DFT results

Q: What does GW (G0W0@r²SCAN) give for K₂Ba₅Mg₃H₁₈ in #166 (start: r²SCAN)?
A: The computed energy band gap is 3.5 eV.

Q: What does LDA give for a Rh₃SnGe₂(202̄1) slab in #191?
A: The surface energy is 1.6 J/m².

Task: estimate the rev-vdW-DF2 result for In₂Se₅ in #5.
Answer: E_form -0.3 eV atom⁻¹

Task: estimate the r²SCAN+U result for Ba4AgMo5O20 in P-1.
Answer: max. atomic moment 0.42 Bohr magnetons, magnetic polarization J 0.00 T and energy change from FM to the most stable non-FM ordering -16 meV per magnetic atom

Task: estimate the r2SCAN result for Sc₄V₆C₉ in #6 (spin polarisation off).
Answer: computed energy band gap 0.0 eV

Q: What does r²SCAN+rVV10 give for RbMgCl3 in Pm-3m?
A: The magnetization M is 0.0 Bohr magnetons per atom.

Q: What does r2SCAN give for HgIr₂S₅ in #12?
A: The magnetization M is 0.0 Bohr magnetons per atom.

Task: estimate the r2SCAN result for nitrogen at an interstitial site in Lu₁₅Ga₅Sn₄ in #63.
Answer: N–host binding energy for a single guest atom 3.49 eV, effective volume of one added nitrogen atom -7.5 Å³ and N-induced change in net cell magnetic moment (one atom added) 0.00 Bohr magnetons

Q: What does PBEsol give for TaNbC in #156?
A: The atomic volume is 14 A^3/atom.

Task: estimate the r2SCAN result for a Sn₃BN₃(101̄1) slab in #176.
Answer: surface energy 0.4 J/m²

Q: What does r2SCAN give for the (01-18) surface of Zn2Mo3O8 in R-3m (remark: perhaps lowered by a distortion)?
A: The surface energy is 1.4 J/m².

Q: What does r²SCAN+D4 give for Sc₆AsTe₇I₇ in #155?
A: The computed minimum direct band gap is 1.65 eV.

Q: What does r2SCAN give for a Be₂GaGeSiN₅(101) slab in #20?
A: The ionization energy is 6.0 eV.

Task: estimate the r²SCAN+rVV10 result for ThNi₃ in #63.
Answer: magnetization M 0.0 Bohr magnetons per atom

Q: What does HSE06 give for KBiNiO₃ in #11?
A: The computed energy band gap is 2.8 eV.

Q: What does r²SCAN+rVV10 give for Cs2Hf9N12 in P21/c?
A: The E_form is -1.8 eV atom⁻¹.

Task: estimate the r2SCAN result for Hf₁₂Ga₄Sn₅B₁₂ in #150.
Answer: compression modulus 150 GPa

Q: What does r²SCAN+rVV10 give for kyawthuite (bismuth antimonate)?
A: The D_calc is 8.46 g/cm^3, the formation energy with respect to competing phases is -79 meV per atom and the E_coh per atom is 4.34 eV atom⁻¹.

Q: What does r2SCAN give for Sc₁₀C₃O₈ in #166 (face: (1 0 13))?
A: The A_{1 0 13}/A_total in the Wulff construction is 31 %.

Task: estimate the HSE06 result for germanium disulphide (GeS₂) in #164.
Answer: computed minimum direct band gap 1.73 eV

Q: What does r2SCAN give for La₇Au₃ in #186?
A: The D_calc is 7.99 g/cm^3, the formation energy with respect to competing phases is 0 meV per atom, the E_coh per atom is 4.34 eV atom⁻¹ and the DOS at EF is 0.99 per eV per atom.

Q: What does HSE06 give for In8Ga7Al16IrO48 in P2?
A: The computed energy band gap is 2.4 eV.

Q: What does r²SCAN+rVV10 give for BaAc₂O₄ in #166?
A: The magnetization M is 0.0 Bohr magnetons per atom.

Task: estimate the r²SCAN+rVV10 result for BeAlGe2AsTe in P3m1.
Answer: computed energy band gap 1.1 eV